Computed values

| Crystal | Space group | System | Method | Computed lowest direct band-gap energy E$_{dir}$ [eV] |
|---|---|---|---|---|
| Ca4CI4 | I4/mmm | at 3 GPa | r²SCAN | 0.399 |
| InGa$_2$AlO$_6$ | R3 | - | AM05 | 2.825 |